Task: estimate the HSE06-D3(BJ)//r2SCAN+rVV10 result for the reaction Si-H* + WCl5 → Si-WCl4* + HCl (ligand exchange on a hydrogen-ended surface) on Si(100)-(2×1), with one H on each dimer atom (1.18 nm² cell) (remark: its k-points omit Γ, so the gap may be too wide).
Answer: calculated gap of the thin slab with its surface states (before the step) 2.12 eV, highest occupied level of the slab (before the step, relative to vacuum) -5.50 eV, lowest unoccupied level of the slab (before the step, relative to vacuum) -3.38 eV, calculated gap of the thin slab with its surface states (at the transition state) 0.95 eV, calculated gap of the thin slab with its surface states (after the step, with any gaseous product gone) 1.14 eV and highest occupied level of the slab (after the step, with any gaseous product gone, relative to vacuum) -5.75 eV

Task: estimate the HSE06-D3(BJ)//r2SCAN+rVV10 result for the etch step (*NH)2(*O)SiF + H(g) → (*NH)2SiHF + *O• (H• breaking the Si-O back bond, from the Si side; NH in place of two of the site's O neighbours) on α-cristobalite SiO2(101) surface with 4.9 single silanols/nm² (1.63 nm² cell).
Answer: calculated gap of the thin slab with its surface states (before the step) 6.77 eV, highest occupied level of the slab (before the step, relative to vacuum) -8.09 eV, lowest unoccupied level of the slab (before the step, relative to vacuum) -1.32 eV and calculated gap of the thin slab with its surface states (with the products adsorbed) 2.76 eV